Simulation summary

| compound | case | method | smallest distance between an manganese atom and any aluminum atom [angstrom] | smallest distance between an manganese atom and any ruthenium atom [angstrom] | net Bader charge of the Mn solute atom [e] | Δδ$_n$ (normal expansion, relative to clean GB) [angstrom] | moment on the Mn solute atom [Bohr magnetons] |
|---|---|---|---|---|---|---|---|
| Mn substituting for Ru at the Σ7 (321)[-111] symmetric tilt grain boundary in CsCl-type RuAl | 1.0 solute atoms per nm² | DFT (r2SCAN) | 2.51 | 2.63 | -0.18 | 0.00 | 3.35 |